formula  space group  method  density [g/cm³]  mean distance to the nearest neighbour [Å]  lattice constant a [Å]  lattice constant c [Å]  mean distance from the P site to its 12 nearest neighbours [Å]
Lu$_4$SnC$_2$P  P$\bar{6}$m2  DFT-PBEsol  9.708  2.546  3.498  14.10  3.128